Calculated properties

With r²SCAN, we obtain for AlTl2Zr4N2 (R3m, rhombohedral) a mass density of 8.43 g cm⁻³, a cohesive energy Ec of 5.40 eV per atom and an electronic density of states at the Fermi level N(EF) of 0.502 per eV per atom. With r2SCAN+U, we obtain for VNi15Si8O32 (Cm, monoclinic) a maximum local magnetic moment of 2.20 μB, a μ_0M_s of 0.31 T and an energy advantage of parallel spin alignment over the best alternative arrangement of -12 meV per magnetic atom. With r2SCAN+rVV10, we obtain for Pb4Ca3Se7 (R3, rhombohedral) a volume per atom of 27.8 Å³ per atom. With r²SCAN, we obtain for RuZr3Ba24O31S (P4mm, tetragonal) a volume per atom of 20.9 Å³ per atom. Calculations on Ra2AuI3 (P21/m) with r2SCAN+rVV10 yield a volume per atom of 41.0 Å³ per atom. Calculations on AlInMgS4 (P4_122, tetragonal) with r2SCAN+rVV10 yield a mass density of 3.43 g cm⁻³, a decomposition energy (negative if stable) of 15 meV per atom and a cohesive energy Ec of 4.14 eV per atom. With GGA-PBEsol, we obtain for Rh2Ni10Y3La2 (Imm2, orthorhombic) a G of 42 GPa and a modulus of elasticity in tension of 114 GPa. With r²SCAN, we obtain for L21 AlTaNi2 a net spin moment of 0.00 μB/atom. Calculations on MgBi2Te4 (Fd-3m, cubic) with HSE06 with spin-orbit coupling yield a HSE06 direct–fundamental gap difference including SOC of 0.24 eV and a SOC-induced band gap narrowing (HSE06) of 0.54 eV. Calculations on interstitial H in Li2Sn2Te3 (P-3m1) with r2SCAN, against HSE06's band edges yield a defect donor level below the conduction band edge of 0.72 eV, an acceptor energy level EA measured from the top of the valence band of 0.32 eV, a depth ΔE of the deepest defect level from the closer of Ec and Ev of 0.32 eV and a defect formation energy of interstitial hydrogen in the +1 charge state for EF at the top of the valence band of 1.39 eV. Calculations on a (0001) slab of Sb2Te3 (P-3c1, trigonal) with r2SCAN+D4 yield a valence band maximum below the vacuum level of 4.97 eV. Calculations on FeMn5 (Cmmm, orthorhombic) with r²SCAN yield a net spin moment of 0.00 μB/atom. With r2SCAN+rVV10, we obtain for the (011) surface of Cs8(SH)4(SeH)3F (Pm) a surface energy σ of 0.24 J/m². With r²SCAN, we obtain for ZnNiLa (C2/m, monoclinic) a volume per atom of 20.4 Å³ per atom. Calculations on Cd3As2O6 (C2/m, monoclinic) with r2SCANh yield a theoretical smallest valence-to-conduction band separation at the same k-point of 3.53 eV, a mass density of 4.97 g cm⁻³ and a decomposition energy (negative if stable) of 165 meV per atom. With r²SCAN, we obtain for Tc2CrCa2O12 (P2_1, monoclinic) a formation energy of -2.12 eV per atom. With r²SCAN, we obtain for a (10-11) slab of GaAuMg (P-62m, hexagonal) a surface energy σ of 0.84 J/m². With HSE, we obtain for SnGeTeSe (P6_3mc, hexagonal) a theoretical band gap Eg of 0.16 eV. Calculations on TiGaLaSrO6 (R3, rhombohedral) with HSE yield a theoretical smallest valence-to-conduction band separation at the same k-point of 4.97 eV and a theoretical band gap in the presence of spin-orbit coupling of 4.96 eV. Calculations on alpha-Ta5Si3 (I4/mcm) (face: (0 0 1)) with r²SCAN yield a mean surface energy of the equilibrium morphology of 2.54 J/m², a Wulff area ratio A_{hkl}/A_total for the dominant form of 45 %, an equilibrium morphology flatness of 1, an elongation of the equilibrium crystal shape of 1.01, a particle sphericity from the Wulff construction of 0.96 and a formation energy of a 5 nm nanoparticle of -0.355 eV per atom. Calculations on Hf5Ga2N3 (R-3m, rhombohedral) with r²SCAN yield a mass density of 12.22 g cm⁻³, a decomposition energy (negative if stable) of 49 meV per atom, a cohesive energy Ec of 6.53 eV per atom and an electronic density of states at the Fermi level N(EF) of 0.30 per eV per atom. Calculations on Zr3Hf6N (Cmc2_1, orthorhombic) with r²SCAN yield a mass density of 10.84 g cm⁻³, a decomposition energy (negative if stable) of 21 meV per atom, a cohesive energy Ec of 6.42 eV per atom and an electronic density of states at the Fermi level N(EF) of 0.64 per eV per atom. Calculations on a (10-10) slab of Th3Na2Ge3 (P6_3/mcm, hexagonal) with r2SCAN+rVV10 yield a work function Φ of 3.93 eV. Calculations on the (0001) surface of Mg4Hf2C (P-3m1) (slab: large) with BEEF-vdW, on RPBE's structures yield an E_ads(H) from BEEF-vdW of -0.13 eV, an E_ads(N) from BEEF-vdW of -0.60 eV and a BEEF-vdW adsorption energy of H relative to that of N of 0.48 eV. Calculations on Tl2BaO2 (R-3m) with HSE yield a theoretical smallest valence-to-conduction band separation at the same k-point of 2.58 eV. Calculations on a neutral O vacancy in BeGa2O4 (Fd-3m) with r²SCAN yield a M_tot(with vacancy) − M_tot(pristine) of 0.00 μB. With GGA-PBEsol, we obtain for the (001) surface of MoPd (P4/nmm) a surface energy σ of 1.78 J/m². With r²SCAN, we obtain for Ti7N9 (C2/m) a mass density of 4.58 g cm⁻³, a decomposition energy (negative if stable) of 53 meV per atom, a cohesive energy Ec of 6.43 eV per atom and an electronic density of states at the Fermi level N(EF) of 0.14 per eV per atom. With r2SCAN+rVV10, we obtain for Ag2BaSiSe4 (Ama2, orthorhombic) a net spin moment of 0.00 μB/atom. With r2SCAN+rVV10, we obtain for ReW3BaN5 (P4mm, tetragonal) a formation energy of -0.59 eV per atom. With RPBE, we obtain for the (100) surface of MgHf3N4 (I4/mmm) an adsorption energy of atomic hydrogen at the GGA-RPBE level of -0.18 eV. With r²SCAN, we obtain for AlCo4Sc3 (I4/mmm, tetragonal) a volume per atom of 14.4 Å³ per atom.